Simulation summary

| compound | space group | system | method | remark | ΔE_sub [eV] |
|---|---|---|---|---|---|
| zinc-blende CdTe | F-43m | Mo substituting for Cd, 1 in 16 | GGA-PBEsol | doubtful: a missing or small moment may come from starting with too little spin, or none | 3.6 |